PBE+D3(BJ) run on Sb2Te3 in R-3m, Si substituting for Sb, 1 in 14 finished: lattice parameter along the a axis = 4.236 Å, c lattice constant = 29.90 Å, ⟨dNN⟩ (dopant site, 6-fold coordination) = 2.893 Å, per-atom volume change ΔV/V0 = -1.465 %
PBEsol run on trigonal AlVC₂ in P3m1, (0001) biaxial strain ε∥ = +2%, ordered-cell indexing finished: lattice parameter along the a axis = 3.465 Å, c lattice constant = 8.273 Å
r²SCAN run on MoRe2Se4 in P1, Ru substituting for Re (site 2 of 4), 1 in 8 finished: lattice parameter along the a axis = 6.706 Å, lattice constant b = 6.751 Å, c lattice constant = 6.733 Å, ⟨dNN⟩ (dopant site, 9-fold coordination) = 2.612 Å, per-atom volume change ΔV/V0 = 0.004 %
PBEsol run on trigonal ordered Mg₀.₅Zn₀.₅O in P3m1, at a (0001) biaxial strain of -4.5% finished: lattice parameter along the a axis = 3.120 Å, c lattice constant = 5.362 Å